Computed values

r2SCAN run on cubic Pr-Tl compound PrTl3 (space group Pm-3m) finished: formation energy from the elements = -0.4 eV/atom [lab value: formation enthalpy -43.77 kcal/mol (AuCu3 type, 298 K, DTA)]
r2SCAN+rVV10 run on monoclinic Ni3FeSe8 (nickel iron selenide) (space group C2/m) finished: formation energy from the elements = -0.3 eV/atom
r2SCAN+rVV10 run on RbGaThBr6 (space group P-31c) finished: formation energy from the elements = -1.6 eV/atom
r2SCAN+rVV10 run on orthorhombic InSiAs (space group Imm2) finished: formation energy from the elements = -0.1 eV/atom
r2SCAN+rVV10 run on CsCdPuTe3 (space group Cmcm) finished: formation energy from the elements = -1.2 eV/atom
r2SCAN run on hexagonal Ta2NbB6 (tantalum niobium boride) (space group P6/mmm) finished: formation energy from the elements = -0.7 eV/atom
r2SCAN+U run on rhombohedral CdNiF6 (cadmium nickel fluoride) (space group R-3) finished: formation energy from the elements = -1.9 eV/atom
r2SCAN run on orthorhombic Ag-Au-Zn compound Ag4AuZn2 (space group Pbam) finished: formation energy from the elements = 0.0 eV/atom
r2SCAN run on trigonal Li14Cu2S9 (lithium copper sulfide) (space group P-3) finished: formation energy from the elements = -1.3 eV/atom
r2SCAN run on monoclinic BiCuTeO6 (space group P2/c) finished: formation energy from the elements = -0.9 eV/atom
r2SCAN run on tetragonal Co2Zn2B (cobalt zinc boride) (space group P4/mbm) finished: formation energy from the elements = -0.1 eV/atom
r2SCAN run on monoclinic BaMnS3 (barium manganese sulfide) (space group C2/c) finished: formation energy from the elements = -1.5 eV/atom